Calculated properties

Q: What does DFT-PBE give for zirconium germanate (ZrGeO4) (Cmmm)?
A: The Voigt–Reuss–Hill shear modulus is 100.8 GPa, the Young's modulus (Voigt–Reuss–Hill average) is 257.8 GPa, the Voigt-Reuss-Hill Poisson ratio ν_VRH is 0.279, the longitudinal sound velocity vl (polycrystalline) is 7.753 km/s and the polycrystalline shear wave velocity is 4.295 km/s.